Simulation summary

Crystal & Symmetry & expt. & Functional & Remark & Result \\
\hline
cubic YZn(110)/cubic BeS(110) contact & - & - & r2SCAN+rVV10 with HSE06 band edges & this method failed a lab check: a barrier's change between two metals on one substrate & electron barrier 0.992 eV; hole barrier 3.09 eV \\
rhombohedral Sb$_{2}$Te$_{3}$(0001)/cubic LaP(100) & - & - & r2SCAN+rVV10 & - & work of separation 0.493 J/m²; shortest distance across 3.32 Å; interface dipole 0.465 eV \\
cubic Pt(111)/cubic HfO$_{2}$(111) & - & - & r2SCAN+rVV10 & - & shortest distance across 2.17 Å; interface dipole 0.516 eV \\
P63/mmc Ru(10-10) on Pm-3m BaZrO3(100) & - & - & r2SCAN+rVV10 with HSE06 band edges & this method failed a lab check: a barrier's change between two metals on one substrate & electron barrier 1.99 eV; hole barrier 2.69 eV \\
Pbam PbZrO3(011) on P42/mmc PtS(110) & - & - & r2SCAN+rVV10 with HSE06 band edges & - & valence offset (film less substrate) -1.35 eV; conduction offset (film less substrate) 0.622 eV \\
orthorhombic Be$_{3}$Ni$_{2}$Zr & Cmmm & - & DFT-r2SCAN & - & energy given off on taking up solid Mg 0.00 eV per Mg atom; mass that the first step takes up as Mg 0.0 % \\
cubic RbBr(100) grown on cubic Tl2PtCl6(100) & - & - & r2SCAN+rVV10 & - & work of separation 0.188 J/m²; shortest distance across 3.48 Å; interface dipole -0.316 eV \\
Pd(111) on ZrO2-terminated BaZrO$_{3}$(001) & - & - & r2SCAN+rVV10 & this method failed a lab check: a work of adhesion's change between two substrates & work of separation 1.37 J/m²; work of adhesion (at most twice the metal's surface energy) 1.37 J/m²; contact angle 106 degrees \\
P4/mmm Sr2Nb5O9(001) on Amm2 KNbO3(100) & - & - & r2SCAN+rVV10 & this method failed a lab check: work of separation & work of separation 1.16 J/m² \\
cubic InSb(110)/cubic YPtSb(110), coincidence cell 2 & - & - & r2SCAN+rVV10 & - & work of separation 1.27 J/m²; shortest distance across 2.67 Å; interface dipole 0.400 eV \\
cubic AgCl(100)/monoclinic Bi$_{2}$Se$_{3}$O$_{10}$(110) interface, coincidence cell 2 & - & - & r2SCAN+rVV10 with HSE06 band edges & - & valence offset (film less substrate) 1.98 eV; conduction offset (film less substrate) -0.356 eV \\
tetragonal Ti$_{5}$Si$_{4}$(001)/tetragonal MgF$_{2}$(100) contact, coincidence cell 2 & - & - & r2SCAN+rVV10 with HSE06 band edges & this method failed a lab check: a barrier's change between two metals on one substrate & electron barrier 2.33 eV; hole barrier 7.30 eV \\
P63/mcm Zr5Ge3(10-10) on Fm-3m LiBr(100) & - & - & r2SCAN+rVV10 & - & shortest distance across 2.50 Å; interface dipole 1.21 eV \\
Ir(001) on ZnGa$_{2}$O$_{4}$(001) & - & - & r2SCAN+rVV10 & - & spacing 1.78 Å \\
cubic Zr$_{3}$MgO & Pm$\bar{3}$m & - & DFT-r2SCAN & - & mass that the first step takes up as Mg 23.2 % \\
GaN/AlN interface on Al$_{0.1875}$Ga$_{0.8125}$N(0001) & - & the interface of GaN with AlN: conduction band offset 2.05 eV (in size, (0001) face) & HSE06 with spin–orbit coupling & - & electron barrier from the first layer into the second 1.36 eV; computed first layer's gap 3.25 eV; computed second layer's gap 5.18 eV \\